Simulation summary

DFT (r2SCAN) predicts that KRuV2O8 in C2/m has a magnetic moment per atom of 0.00 Bohr magnetons per atom.